When ZnMo6Te6 (C2) is calculated with r²SCAN+rVV10, the states at the Fermi level per eV per atom of its element (Zn 3d) is 0.001, the states at the Fermi level per eV per atom of its element (Mo 4d) is 0.10, the states at the Fermi level per eV per atom of its element (Te 5s) is 0.001 and the states at the Fermi level per eV per atom of its element (Te 5p) is 0.022. When PdW$_3$Ta$_4$ (Pmmm, no. 47) is calculated with r2SCAN, the states at the Fermi level per eV per atom of its element (Ta 5d) is 0.71, the states at the Fermi level per eV per atom of its element (W 5d) is 0.58 and the states at the Fermi level per eV per atom of its element (Pd 4d) is 0.57. When Sc2SnS (R-3m) is calculated with r2SCAN, the states at the Fermi level per eV per atom of its element (Sc 3d) is 0.86, the states at the Fermi level per eV per atom of its element (Sn 5s) is 0.028, the states at the Fermi level per eV per atom of its element (Sn 5p) is 0.44 and the states at the Fermi level per eV per atom of its element (S 3p) is 0.054. When AlCrVC (P$\bar{6}$m2, no. 187) is calculated with r2SCAN, the states at the Fermi level per eV per atom of its element (V 3d) is 0.78, the states at the Fermi level per eV per atom of its element (Cr 3d) is 0.77, the states at the Fermi level per eV per atom of its element (Al 3p) is 0.072 and the states at the Fermi level per eV per atom of its element (C 2p) is 0.051. We ran r2SCAN on PrMg2Ni9 (R-3m) and found that its states at the Fermi level per eV per atom of its element (Pr 5d) is 0.31 and its states at the Fermi level per eV per atom of its element (Ni 3d) is 0.72. We ran r2SCAN on Ca2Rh4IrB4 (Fmmm) and found that its states at the Fermi level per eV per atom of its element (Ca 3d) is 0.14, its states at the Fermi level per eV per atom of its element (Rh 4d) is 0.37, its states at the Fermi level per eV per atom of its element (Ir 5d) is 0.31 and its states at the Fermi level per eV per atom of its element (B 2p) is 0.35. We ran r2SCAN on Ru$_4$Hf$_3$Y (R$\bar{3}$m, no. 166) and found that its states at the Fermi level per eV per atom of its element (Y 4d) is 0.14, its states at the Fermi level per eV per atom of its element (Hf 5d) is 0.17 and its states at the Fermi level per eV per atom of its element (Ru 4d) is 0.18. We ran r2SCAN on MgY$_4$La$_5$ (P4/mmm, no. 123) and found that its states at the Fermi level per eV per atom of its element (La 5d) is 0.92, its states at the Fermi level per eV per atom of its element (La 4f) is 0.098 and its states at the Fermi level per eV per atom of its element (Y 4d) is 0.76.